Computed values

yavapaiite-type BaGe(PO4)2 by DFT-HSE06 → calculated E_g 6.55 eV
Na2WS4 (P-42_1c, tetragonal) by DFT-PBE → magnetization M 0.00 μB per atom